Simulation summary

At the DFT (r2SCAN) level, the complex formed by a magnesium atom occupying a gallium lattice site and a lithium atom occupying a gallium lattice site (MgGa–LiGa) in wurtzite GaN (charge -1, C1 but nearly Cs symmetry, atom: the defect's Li, with 4 N as neighbours) (remark: a nearby empty level may soften the modes too much) shows a maximum eigenvalue of the atom's 3×3 on-site Hessian block (all other atoms frozen) of 6.02 eV/Å², an on-site IFC (intermediate axis, other atoms fixed) of 3.89 eV/Å² and an on-site IFC (softest axis, other atoms fixed) of 2.82 eV/Å². According to r2SCAN+rVV10, wurtzite AlN with Ca on 16.7% of the cation sites and Hf on 16.7% of the cation sites ((0001) film at -1% biaxial strain, one quasi-random Al32Ca8Hf8N48 cell, lowest unconstrained path found for polarization reversal in 48 formula units) has a transition-state volume per cation of 24.14 Å^3, a transition-state c/a ratio of 1.601 and a theoretical bandgap energy (at the transition state) of 2.18 eV. According to DFT (r2SCAN), interstitial Ni in ZrSiO4 in I41/amd (remark: a lower state may be missing) has an on-site magnetic moment of Ni in the +2 charge state, integrated over the PAW sphere of 1.58 μB and an on-site magnetic moment of Ni in the +1 charge state, integrated over the PAW sphere of 0.92 μB. According to DFT (r2SCAN), Ca at the coincidence interface of Cu(111) with β-Si3N4(0001) (substituting for Cu 0.2 Å from the interface plane, one solute atom per 0.50 nm², matched at 9:1 surface cells, rotated by 0°, Si3N4 strained by -0.3% and -0.3%) (remark: not checked against measurements; an idealized interface, with no sites tried inside the Si3N4; the solute relaxes over 1 Å off that site) has a segregation energy relative to a substitutional site in bulk Cu (negative = favorable segregation) of -1.55 eV. According to DD-RSH-CAM, Ti on Mg's site in MgAl2O4 spinel in Fd-3m (remark: this method missed its lab check on levels) has a zero-phonon transition energy for electron capture by the q = +2 defect of 4.70 eV, a Franck-Condon shift d_FC for capture of an electron by a center of charge +2 of 1.70 eV, an avg. phonon energy (e⁻ capture at q = +2) of 96 meV, a lower-bound Huang-Rhys factor for capture of an electron by the defect with charge +2 of 17.7, a classical energy barrier to non-radiative electron capture by the defect in charge state +2 of 1.31 eV and an emission peak energy for radiative electron capture in charge state +2 of 2.99 eV. At the DD-PBE0 on HSE06 geometries level, the complex formed by the nitrogen vacancy and an oxygen atom occupying a nitrogen lattice site (VN–ON) in BN in F-43m, No. 216 (charge +1, spin 1/2, about Cs symmetry, nucleus: B with 3 N at 1.51 to 1.52 Å, 2.49 Å from the atom with the most spin, mean of 2 alike) (remark: this charge is never the stable one) shows a ¹¹B isotropic HFCC of 34.0 MHz, an axial part b of the boron-11 hyperfine tensor (where A∥ = a + 2b) of 7.61 MHz, a nuclear quadrupole coupling constant of ¹¹B of 2.68 MHz and a local spin population from Voronoi analysis of 0.108 electrons. At the DFT (PBEsol) level, an adsorbed Mg monomer on the clean (0001) surface of beta-Si3N4 (unreacted adsorbed state) (remark: the same calculation in r2SCAN+rVV10 missed its lab check; the intact adatom is only metastable; the surface is metastable, as it has a lower form) shows an adsorption energy relative to the isolated gas-phase atom (positive = exothermic) of 3.15 eV. At the optB88-vdW on rev-vdW-DF2 geometries level, an ordered monolayer of the sulfonic acid C8H18O3S (R-SO3H → RSO3* + ½ H2, R = octyl) on uncoated TiN(100) substrate (molecular coverage 4.48 nm⁻², 2 per periodic cell) (remark: not checked against measurements) shows a ΔE_rxn per molecule (vs uncoated surface + gas, negative if favourable) of -3.69 eV. At the r2SCAN+rVV10//rev-vdW-DF2 level, WO(C6H6)* → W(C6H6)* + O* on W(110) (remark: this method puts whole depositions too far uphill; an adsorbate's ring lies on the surface, and has nearly left its metal) shows a reaction energy with each species adsorbed separately of -0.02 eV. At the DFT (r2SCAN) level, Ir_i in amorphous ZrSiO4 (charge state 0, averaged over the lowest-energy site in each cell) (remark: not checked against measurements; a learned potential made the glass) shows an E_sol (ref. bulk Ir) of 3.53 eV and an insertion energy relative to an isolated Ir atom of -3.58 eV. According to ωB97X-D3(BJ), the reactant complex of the gas-phase ligand exchange Mo(CH2CHCH2)Cp(CO)2 + AlH(CH3)2 → MoHCp(CO)2 + Al(CH2CHCH2)(CH3)2 (2S+1 = 1) has a relative entropy at 298 K and 1 bar (vs. separated reactants) of -171.6 J/(mol K), an O–Al bond length (additional bond between the reactants) of 2.08 angstrom, a Mayer bond order for the additional inter-reactant O-Al bond of 0.34 and a Hirshfeld fragment charge (first reactant) of 0.26 e. According to DFT (r2SCAN), an added N atom (bonded to 2 W at 1.94 to 2.08 Å and 1 Hf at 2.14 Å; 1.3 Å outside the electrode's outer plane that the polarization points away from) at N on O's site (1.3 Å outside the electrode's outer plane that the polarization points away from) in a stack of W(001)/o-Hf0.5Zr0.5O2/W(001) capacitor with an excess of 6.0 O/nm² (remark: one small model of the interface; the stack has a lower, rebuilt form) has a N Bader charge (ground state) of -1.50 e. According to HSE06 on r2SCAN geometries, an O atom (bonded to 2 In and 1 Ga; to 3 In and 1 Ga without the defect; 3.46 Å from the defect) at an O vacancy holding one H (charge -1; as H on metal; the missing O was bonded to 2 In and 1 Ga; nearest metals Ga at 1.5 Å, In at 2.0 Å, In at 2.6 Å, In at 3.2 Å and Ga at 3.2 Å) in In-Ga-O in the amorphous phase (In:Ga at. ratio 2:1) (remark: such values missed their lab check; a learned potential made the glass; it may ionize in a larger cell; metals trap two of the electrons, and in HSE06 such forms are almost never as stable as charge +1) has a ¹⁷O quadrupole coupling constant (C_Q) of 3.97 MHz. At the DD-r2SCAN level, the complex formed by the arsenic vacancy and a silicon atom occupying a gallium lattice site (VAs–SiGa) in zinc-blende GaAs in F-43m, No. 216 (most stable configuration of each charge state) shows an Ω_rel at q = 0 of -16.7 Å^3, a lowest (most negative or least positive) strain derivative of the formation energy among defect orientations, (001) biaxial tension, q = 0 of 42 meV/%, a biaxial strain coefficient of the defect formation energy ((001) plane, tensile positive), highest value over all orientations, charge state 0 of 184 meV/%, a strain derivative of the defect formation energy for uniaxial stress along [110] (tensile strain positive), charge state 0, minimum over defect orientations of -7 meV/% and a rate of change of the formation energy with uniaxial-stress tensile strain along [110], q = 0, highest value over orientations of 166 meV/%. According to r2SCAN on HSE06 geometries, Si on C's site next to vanadium (V, which isn't a vacancy) on Si's site in 4H-SiC in P63mc (4H polytype, charge +2, spin 1/2, on the hexagonal site of C and the hexagonal site of Si, about Cs symmetry, nucleus: Si with 4 C at 1.86 to 1.93 Å and 1 V at 2.64 Å, 2.64 Å from the atom with the most spin) has a local spin population from Voronoi analysis of 0.014 electrons. At the hybrid DFT (HSE06) level, the complex formed by an indium atom occupying a tin lattice site and an indium atom occupying a tin lattice site (InSn–InSn) in rutile SnO2 (charge +1, spin 3/2, about C1 symmetry, nucleus: O with 2 Sn at 2.16 to 2.18 Å and 1 In at 2.30 Å, 3.37 Å from the atom with the most spin) (remark: a lower, rearranged state exists; a state with opposed spins is lower; the ground state is unsure) shows an isotropic part of the ¹⁷O hyperfine tensor of -17.1 MHz, a ¹⁷O anisotropic hfi parameter (A∥ − a)/2 of -43.9 MHz, a ¹⁷O nuclear quadrupole coupling e²Qq/h of -13.7 MHz, an electric field gradient asymmetry parameter of 0.25, a local spin population from Voronoi analysis of 0.902 electrons and an integrated s spin density inside the atomic PAW sphere of 0.013 electrons.